Calculated properties

r2SCAN+D3(BJ) run on monoclinic NbW2S5Te in Cm, (010) in-plane biaxial strain of -1.5%, no out-of-plane cell relaxation finished: density of states within about 0.2 eV of the Fermi level = 0.343 states/eV per atom, energy relative to the unstrained cell = 4.280 meV/atom, mean in-plane stress, positive in tension = -2.224 GPa
BEEF-vdW run on cubic ScTa3 in Fm-3m finished: density of states within about 0.2 eV of the Fermi level = 1.647 states/eV per atom, mean Fermi velocity = 3.690 10⁵ m/s
SCAN+rVV10 run on tetragonal ZrPtGe2 in P4/nmm finished: density of states within about 0.2 eV of the Fermi level = 0.423 states/eV per atom
WC run on hexagonal Co6BSiGe in P-6, nonmagnetic calculation finished: density of states within about 0.2 eV of the Fermi level = 1.574 states/eV per atom
HSE06 hybrid DFT run on rhombohedral Sc2FeCo3 in R-3m, (0001) in-plane biaxial strain of +1.6%, no out-of-plane cell relaxation finished: density of states within about 0.2 eV of the Fermi level = 0.346 states/eV per atom, spin polarisation near the Fermi level = -31.25 %, largest spin moment on one atom = 2.885 μB
DFT-LDA run on tetragonal BaAu4Bi4 in I4/m (remark: doubtful) finished: density of states within about 0.2 eV of the Fermi level = 0.378 states/eV per atom
GGA-PBEsol run on trigonal Y2O in P-3m1, with the lattice vectors of Sc2O finished: density of states within about 0.2 eV of the Fermi level = 0.899 states/eV per atom, mean Fermi velocity = 2.553 10⁵ m/s, shear modulus (Hill average) = 35.64 GPa, Young's modulus (Hill average) = 100.5 GPa, elastic constant C11 = 299.6 GPa, elastic constant C12 = 125.0 GPa
AM05 run on PdCo2AsTe in P21/m finished: density of states within about 0.2 eV of the Fermi level = 0.519 states/eV per atom